First-principles data

| compound | case | theory | remark | result |
|---|---|---|---|---|
| zinc blende GeSi | Ru at the Ge position (RuGe) | HSE | unreliable, as a larger cell changes the relaxation energy greatly | avg. phonon energy (h⁺ capture at q = -1) 31 meV |
| Si | substitutional S (SSi) | r²SCAN with HSE06 band edges | unreliable, as a larger cell changes the relaxation energy greatly | mean energy of the phonons coupled to electron capture by a center of charge +2 41 meV |